| Formula | Symmetry | Case | Theory | Result | experimental value |
|---|---|---|---|---|---|
| AlO₆Pb₂V | Amm2 | - | DFT (PBEsol) | hole effective mass mh* harmonically averaged over directions 0.370 m₀ | - |
| YSc2In2N5 | Immm | - | DFT (PBEsol) | cell volume per atom 12.4 Å³/atom | - |
| simple cubic As | - | - | PBE+D3(BJ) | Poisson's ratio (Voigt–Reuss–Hill average) 0.290; vL (polycrystal) 4.717 km/s; polycrystalline transverse sound velocity 2.565 km/s; elastic Debye temperature θD 316.4 K | As (R-3m): Debye temperature = 282 K (calorimetric, limit T to 0 K) |
| double perovskite Ba₂NbO₆Y | - | (001) in-plane biaxial strain of -0.75% | DFT (r2SCAN) | D_calc 6.131 g/cc; average distance from each atom to its closest neighbor 2.208 Å; smallest first-neighbour distance of barium 2.971 Å; longest Ba bond length in the first coordination shell 2.988 Å; strain along the (001) plane normal 0.394 % | unstrained Ba2NbO6Y (Fm-3m): density = 6.11 g/cm³ |